First-principles data

Calculations on the gas-phase dissociative electron attachment e⁻ + RhOCl2 → RhOCl + Cl⁻ with r2SCAN-D4//ωB97X-D3(BJ) (remark: not checked against measurements) yield a thermochemical threshold E<sub>th</sub>(0 K) of -0.36 eV.